First-principles data

| Compound | Case | Functional | Si–O distance for the bond formed in the reaction, in the product [angstrom] |
|---|---|---|---|
| α-cristobalite SiO2(101) with 4.9 single silanols per nm² | reaction O-SiH2(NEt2)* + OH → O-SiH(NEt2)(OH)* + H (ligand's substitution by a radical; following O-H* + SiH2(NEt2)2 → O-SiH2(NEt2)* + HNEt2; the grafted Si is bonded to one O of the surface), 1.63 nm² cell | r2SCAN+rVV10 | 1.65 |